Calculated properties

In2PAs [P-4m2, #115] (+1% [001] uniaxial strain) was studied in hybrid DFT (HSE06), where its computed band gap equals 0.67 eV.
Within DFT-PBE, YSc2InN4 [R3m, #160] is found to have a computed band gap of 0.79 eV.